Computed values

r2SCAN+rVV10 gives Ba6IrPd [C2/m] a shear elastic modulus of 8.3 GPa, a Young's modulus of elasticity of 20.6 GPa, a Poisson's ratio σ of 0.24, a theoretical density of 4.83 g/cc, a bulk modulus −V(∂P/∂V) of 12.4 GPa and a universal elastic anisotropy index of 0.69.